DFT results

| Compound | Symmetry | Method | Formation energy per atom [eV/atom] |
|---|---|---|---|
| Sr₇CaTa₃₂O₈₈ | P312 | r²SCAN | -3.22 |
| Sc₂Co₃Si₅ | C2/c | r²SCAN | -0.68 |
| NbRh | P2/m | r²SCAN | -0.43 |
| Ag₃BiTe₄ | P2/m | r²SCAN+rVV10 | -0.06 |
| LiCu₂Zn₂ | I4/mmm | r²SCAN | -0.11 |
| Li₂PdPt | R3m | r²SCAN | -0.52 |
| Y₁₀Tl₄C₃ | I4/mmm | r²SCAN | -0.57 |
| Ta₂Nb₂Ru | R-3m | r²SCAN | -0.26 |